First-principles data

HISS predicts that a Si dangling bond (backed by three Si, a centre of the Pb family) with added F near the interface of SiO2 on Si(001), model 2 (depth in Si = 1.3 Å, relative to interface 2) (remark: one site in one model; shallow levels aren't counted; a lower structure may be missing) has a stable charge across the gap of Si of 0.00 e.